1. Si-site Cu at the symmetric tilt grain boundary with (114) boundary plane and [1-10] tilt axis in C11b MoSi2, most stable site, one solute atom per 0.81 nm²: r²SCAN distance between the copper solute and its closest silicon neighbor 2.21 Å, distance between the copper solute and its closest molybdenum neighbor 2.60 Å, atoms-in-molecules (AIM) charge of the Cu solute atom -0.45 e, volume of the Voronoi polyhedron around the Cu solute 12.9 Å³